Simulation summary

a 4-atom W cluster on Rh(111), unreacted with the surface by RPBE (remark: the same calculation in r2SCAN+rVV10 missed its lab check) → energy of the heaped or upright form less the flat-lying form 0.65 eV
an isolated pair of neutral Na and Te atoms, lowest electronic state found, relative to the separate atoms by scalar-relativistic LDA (remark: not checked against measurements; the basis may hold a barely bound electron too tightly) → interaction energy ΔE_int at 0.2 Å 10186.7 eV, interaction energy ΔE_int at 0.4 Å 2063.3 eV
the gas-phase reaction CuCl(C2H4) → CuCl + C2H4 by r²SCAN-D4//PBE0-D3(BJ) (remark: this method missed its lab check) → enthalpy of bond dissociation at 298 K 198.6 kJ/mol
Te-doped monoclinic HfO2 (P21/c) with 12.5% of cation sites substituted, relaxed lattice parameters and positions (zero stress), one Hf28Te4O64 SQS, no configurational averaging by HSE06 hybrid DFT (remark: not checked against measurements) → average high-frequency dielectric constant ε∞ 4.47
amorphous Al2O3 surface with OH at an areal density of 7.2 nm⁻², I atom (bonded to Hf, and to Al of the surface) of intact adsorbed HfI4, coverage 0.90 × 10¹⁴ cm⁻² by r²SCAN ΔSCF on r²SCAN+rVV10 geometries (remark: its lab check passed, but had no case like this; one small patch, and a learned potential made the glass; the surface is metastable, as it has a lower form; a bond of the surface opens) → I 3d5/2 XPS peak position on a binding-energy scale zeroed at the adsorbate-free surface's vacuum level and calibrated with one measured line 623.96 eV
a free-standing (-111) film of 3 cation layers cut from monoclinic (P21/c) HfO2, with 4 H2O taken up on each face per 44 Å² cell by HSE06 on r²SCAN+rVV10 geometries (remark: not checked against measurements) → E − E_ref (ref.: bulk monoclinic P21/c with isolated H2O at 0 K) -140.2 meV per cation
amorphous HfO2 between W(110) electrodes, O atom (bonded to 4 Hf at 2.18 to 2.25 Å; 4.1 Å into the amorphous HfO2 from the electrode's outer plane) in a stack by r2SCAN meta-GGA (remark: one small model of the interface; the stack has a lower, rebuilt form) → Bader charge on O in the ground state -1.36 e, number of screening electrons drawn onto the core-hole atom in states within roughly 1 eV of the Fermi energy 0.00
gaseous Al(iPr)3, name: triisopropylaluminium by ωB97X-D3(BJ) → vibrational zero-point energy 7.629 eV
the gas-phase protolysis IrF6 + HCl → IrClF5 + HF by transition-state theory with Eckart tunneling on PBE0-D3(BJ)//ωB97X-D3(BJ) (remark: the same calculation in ωB97M-V missed its lab check on rates; one step's saddle wasn't found in DFT; strong spin-orbit coupling is left out) → log₁₀ of the rate coefficient in cm³ molecule⁻¹ s⁻¹ at 100 °C in the high-pressure limit -29.7, log₁₀ of the rate coefficient in cm³ molecule⁻¹ s⁻¹ at 200 °C in the high-pressure limit -25.7, log₁₀ of the rate coefficient in cm³ molecule⁻¹ s⁻¹ at 300 °C in the high-pressure limit -23.1, log₁₀ of the rate coefficient in cm³ molecule⁻¹ s⁻¹ at 400 °C in the high-pressure limit -21.3
decomposition of surface-bound (CH3)3CNH2 to surface-bound CH3C(CH2)(CH3)NH2 and hydrogen adatom on Ru(0001) by RPBE//rev-vdW-DF2 (remark: not checked against measurements) → energy of reaction with all species adsorbed separately 0.06 eV
interstitial Al in OH-containing a-SiO2 at one OH group per six Si, Fermi level at the middle of the band gap by DD-PBE0 on r²SCAN geometries (remark: not checked against measurements; the glass is a bond-switching model) → most stable charge state 1 e
an isolated pair of neutral He and Si atoms, lowest electronic state found, relative to the separate atoms by scalar-relativistic LDA (remark: not checked against measurements) → interaction energy ΔE_int at 0.25 Å 464.9 eV, interaction energy ΔE_int at 0.3 Å 329.7 eV, interaction energy ΔE_int at 0.35 Å 245.6 eV, interaction energy ΔE_int at 0.4 Å 187.6 eV, interaction energy ΔE_int at 0.45 Å 144.3 eV, interaction energy ΔE_int at 0.5 Å 111.0 eV
wurtzite GaN co-doped with Ca (4.17% of cation sites) and Ta (2.08% of cation sites), relaxed lattice parameters and positions (zero stress), one Ga45Ca2TaN48 SQS, no configurational averaging by r²SCAN+rVV10 → density ρ 6.076 g/cm^3, effective frequency of polar phonons polarized perpendicular to c 541 cm-1, effective polar phonon frequency along c 515 cm-1
4H-SiC in P63mc, As on Si's site next to a vacancy of C, 4H polytype, charge +1, on the C site with 4 Si at 1.88 to 1.90 Å and the Si site with 4 C at 1.89 to 1.90 Å, atom: C with 3 Si at 1.86 to 1.88 Å and 1 As at 1.97 Å, 2.0 Å from the defect by HSE06 ΔSCF on r²SCAN geometries (remark: such values missed their lab check) → C 1s binding energy shift with respect to the corresponding site in the pristine bulk 0.57 eV, C 1s XPS chemical shift vs. the mean of all carbon sites in the defect-free crystal 0.59 eV
a 5-layer stack of BN in Ab Bc Ca Ab Ba stacking, sites lettered from the bottom, anions in capitals by rev-vdW-DF2 with spin-orbit coupling (remark: not checked against measurements) → electrostatic potential offset of layer 2 relative to layer 1 (averaged over each layer's atoms, layers labelled from the bottom) 163.0 mV, electrostatic potential offset of layer 3 relative to layer 2 (averaged over each layer's atoms, layers labelled from the bottom) 142.9 mV, electrostatic potential offset of layer 4 relative to layer 3 (averaged over each layer's atoms, layers labelled from the bottom) 138.0 mV, electrostatic potential offset of layer 5 relative to layer 4 (averaged over each layer's atoms, layers labelled from the bottom) -24.3 mV
H2O(a) → OH(a) + H(a) on Si-terminated t-MoSi2(112) predosed to a coverage of 7.3 O atoms/nm², periodic surface cell of 1.24 square nanometres by RPBE//rev-vdW-DF2 (remark: the layer has a lower arrangement that the search missed; the barrier may be too high, as the path starts above the reactants' lowest state; the surface itself rearranges; counts from the reactant's rearranged layer; the top may be too high, as its layer is in a higher form than the reactant's; may include a further rebuilding of the surface) → change in transition-state energy from the clean surface, with both energies relative to the gas 0.18 eV
monoclinic-phase HfO2(010) capacitor with Mo(110) electrodes and 5.6 excess O atoms per nm², O atom (bonded to 2 Hf at 2.01 to 2.16 Å and 1 Mo at 2.14 Å; 2.1 Å into the monoclinic HfO2(010) from the electrode's outer plane) in a stack by PBEsol ΔSCF on r²SCAN geometries (remark: atoms' shifts narrowly missed their lab check; one small model of the interface; the oxide's binding energies are probably too high) → binding energy of the oxygen 1s core level from the Fermi energy, calibrated using one experimental line 530.23 eV
free-standing (110) slab of tetragonal (P42/nmc) Hf0.5Zr0.5O2 with 4 cation layers, indexed with a = 3.6 Å, b = 3.6 Å, c = 5.2 Å, alternating Hf/Zr layers, coverage of 2 H2O per 26 Å² surface cell on each side by one-shot HSE06 on r²SCAN+rVV10 orbitals and geometries (remark: not checked against measurements; sensitive to the arrangement of H; the k-mesh can miss a band edge) → mean IE of the two faces 6.66 eV, electron affinity averaged over both surfaces 0.52 eV, computed E_gap (counting any surface states) 6.14 eV
reactant complex of the gas-phase abstraction TiCpCl3 + CH3 → TiCpCl2 + CH3Cl, doublet spin state by ωB97M-V//ωB97X-D3(BJ) (remark: not checked against measurements) → enthalpy relative to the separated reactants at 298 K -5.5 kJ/mol
the aqueous cleavage of the Si-O bond of Si(OCH2CH3)3-OCH2CH3 by acid hydrolysis with H3O⁺, 3 further explicit waters, etchant at 1 mol/L, associative path by PBE0-D3(BJ)/SMD//B3LYP-D4 (remark: this method missed its lab check; probably too high, as the hydronium must stay beside the bond) → Gibbs free energy barrier at 25 °C (largest rise from the reactants or any preceding minimum) 86.0 kJ/mol, base-10 logarithm of the per-bond Eyring rate in s⁻¹ at 25 °C and an etchant concentration of 1 mol L⁻¹ -2.3
Nb2C in Pnma by optB88-vdW//rev-vdW-DF2 (remark: not checked against measurements) → formation free energy at 200 °C including harmonic vibrational contributions -0.516 eV/atom, formation free energy at 300 °C including harmonic vibrational contributions -0.510 eV/atom, formation free energy at 400 °C including harmonic vibrational contributions -0.505 eV/atom
gaseous BClBr2, name: dibromochloroborane by ωB97M-V without VV10//ωB97X-D3(BJ) → molecular dipole moment 0.01 D, average static electronic dipole polarizability 10.5 Å3
InGaZnO4 in the amorphous state, O atom (bonded to 3 Ga; 2.68 Å from the defect) at an O vacancy holding one H (charge -1; as H on metal; the missing O was bonded to 1 In, 2 Ga and 1 Zn; nearest metals Zn at 1.8 Å, Ga at 2.2 Å, Ga at 2.4 Å, In at 2.5 Å and Ga at 2.9 Å) by r2SCAN meta-GGA (remark: not checked against measurements; a learned potential made the glass; it may ionize in a larger cell; metals trap two of the electrons, and in HSE06 such forms are almost never as stable as charge +1; includes a lasting rearrangement of the glass; without the cell's charged background, about 0.2 eV higher per unit of positive charge; with the core hole its sign may differ) → O 1s BE shift (initial state only) vs. mean O BE of the defect-free film -0.15 eV, O 1s binding energy shift in the initial-state approximation, relative to the same atom without the defect -0.08 eV
gas-phase ion-pair formation e⁻ + BMe2Cl → BMe2⁺ + Cl⁻ + e⁻ by ωB97M-V//ωB97X-D3(BJ) (remark: not checked against measurements) → 0 K thermochemical threshold energy 7.71 eV
gas-phase dissociative ionization e⁻ + Mg(OH)(OiPr) → Mg(OH) + OiPr⁺ (rearranged) + 2 e⁻ by ωB97M-V//ωB97X-D3(BJ) (remark: not checked against measurements) → 0 K thermochemical threshold energy 9.69 eV
CoSi2, (113) surface, fluorite structure, unreconstructed, terrace ending in a whole Si-Co-Si layer, vicinal to (111), second lowest-energy edge termination in PBEsol at midway chemical potentials, whose least coordinated atom is Si with 5 neighbours, stoichiometric by r²SCAN+rVV10 on rescaled PBEsol geometries (remark: not checked against measurements) → WF 5.03 eV
gaseous Mo(OH)2Br2 by ωB97M-V//ωB97X-D3(BJ) (remark: the singlet is spin-contaminated, so the true gap may be twice this) → S–T gap (E_singlet − E_triplet) 36.2 kJ/mol
O vacancy with added H near the interface of SiO2 on Si(001) (model 2), 0.8 Å deep in Si, measured from interface 1 by r2SCAN meta-GGA (remark: one site in one model; the passivant doesn't stay bonded at the defect; includes a wider rearrangement of the stack; not checked against measurements) → detachment energy of hydrogen as a free atom, with the charge state staying at 0 1.85 eV, energy required to remove H as a free atom with EF at the center of the Si bandgap 1.85 eV, energy required to remove H as a free atom with EF at the bottom of the Si conduction band 1.95 eV
the reaction SiH2I2* → SiH2I* + I* on Si-terminated PtSi(011) (axes b < a < c) precovered with 6.3 Cl per nm², 1.58 nm² cell by harmonic transition-state theory on r²SCAN+rVV10//rev-vdW-DF2 (remark: the same calculation in rev-vdW-DF2 missed its lab check on clean surfaces' barriers; the surface itself rearranges; the barrier may be too high, as the path starts above the reactants' lowest state; the layer rearranges into a higher form than its reference, and a lower one may exist) → 200 °C forward rate constant, log10(k/s⁻¹) -3.8, 300 °C forward rate constant, log10(k/s⁻¹) -1.1, 400 °C forward rate constant, log10(k/s⁻¹) 0.8, lg(k_rev/s⁻¹) at 300 °C, site-normalised, unit coverages 2.9
Bi-substituted Ge (Fd-3m, dopant site fraction 3.12%, dopant density 1.4×10²¹ cm⁻³), neutral dopants on a regular lattice, r2SCAN cell of the dopant-free crystal, SOC off, L valley used for the CBM by LAK on r²SCAN geometries (remark: the same calculation in HSE06 missed its lab check) → optical band gap widening of the undoped host with the same number of electrons in the rigid-band model 0.486 eV, rigid-band conductivity effective mass of the pure host at the same free-electron density 0.215 m_0, unscreened plasma energy of the undoped host in the rigid-band approximation at the same electron concentration 2.96 eV
gas-phase dissociative electron attachment e⁻ + InMe2(SiH3) → InMe(SiH3) + CH3⁻ by B2GP-PLYP-D3(BJ)//ωB97X-D3(BJ) (remark: not checked against measurements) → 0 K thermochemical threshold energy 2.64 eV
NiF2 adsorbed on Ni-terminated δ-Ni2Si(100) (axes b < a < c) by optB88-vdW//rev-vdW-DF2 (remark: the same calculation in rev-vdW-DF2 missed its lab check; a pose with a barely broken bond is lower; some starts fell apart, so it may be short-lived) → binding energy to the surface (negative if bound) -2.86 eV, ΔEf (vs. Ni(s), HF(g), H2(g)) -0.49 eV